First-principles data

1. Al4AuPd3Y2 [P-4m2, #115]: r2SCAN meta-GGA n(Y 4d) per atom summed over filled states 1.9, occupied Y 4d band centre relative to EF -2.19 eV, n(Pd 4d) per atom summed over filled states 9.3, occupied Pd 4d band centre relative to EF -3.73 eV, n(Au 5d) per atom summed over filled states 9.6, occupied Au 5d band centre relative to EF -5.56 eV
2. Hf3GeC [Cmcm, #63]: r2SCAN meta-GGA real part of the dielectric function at 633 nm 4.4, dielectric loss factor ε″ at 633 nm wavelength 14